First-principles data

1. CoCu3Al4 (P4/mmm), (110) surface, 10.3 Å film: WC (remark: doubtful) E_vac − E_F 4.55 eV
2. LaZn5Ga2 (Immm), (100) surface, 10.1 Å film: r2SCAN+D3(BJ)-ATM E_vac − E_F 4.18 eV
3. In4PAs2Sb (I-42m), (100) surface, 15.4 Å film: DFT (PBEsol) (remark: doubtful) E_vac − E_F 4.62 eV
4. Ca2AgIn, (100) film, about 10 Å thick ({110} on the underlying cubic axes): AM05 E_vac − E_F 2.34 eV
5. CoFe2Mn3 (Cmm2, no. 35), (0 1 0) slab, 5.9 Å film: DFT (PBEsol) (remark: doubtful) E_vac − E_F 4.96 eV
6. Ni2Co2Fe (R3m, no. 160), (11-20) slab, 4.9 Å film: DFT (PBEsol) E_vac − E_F 4.46 eV
7. Co2Sc (P63/mmc, no. 194), (10-10) slab, 4.1 Å film: hybrid DFT (HSE06) E_vac − E_F 2.99 eV
8. Al2Hf3, (100) thin film, about 11 Å thick: hybrid DFT (HSE06) E_vac − E_F 3.83 eV